hybrid DFT (HSE06) gives a germanium-on-nitrogen substitution (GeN) in Na₅MoNO₄ (Cmcm) (1/4 substitution) (remark: doubtful: the run may have ended in a false, metastable or unconverged electronic or spin state) a substitution energy of 3.34 eV.

hybrid DFT (HSE06) gives Re substituting for Ti in Ti3Se4 (P63/m) (1 in 12) (remark: doubtful: it includes the strain energy of another functional's geometry) a substitution energy of 2.89 eV.

DFT (PBEsol) gives La substituting for Sr (3-fold site) in Sr5Pd2In (Fmmm) (1 in 20) a substitution energy of -0.03 eV.

DFT (PBEsol) gives a phosphorus-on-selenium substitution (PSe) in Cs₂Pt₃Se₄ (Fmmm) (1/16 substitution) a substitution energy of 0.85 eV.